Computed values

AM05 gives TiCr2 in Fd-3m a density of states within about 0.2 eV of the Fermi level of 0.543 states/eV per atom.
r2SCAN+rVV10+SOC predicts that Sr2IrZn in R3m has a density of states within about 0.2 eV of the Fermi level of 0.727 states/eV per atom.
LDA gives Cu2GeSe2Te in Imm2 a density of states within about 0.2 eV of the Fermi level of 0.085 states/eV per atom.
LDA predicts that PtAgCu in I4mm has a density of states within about 0.2 eV of the Fermi level of 0.406 states/eV per atom.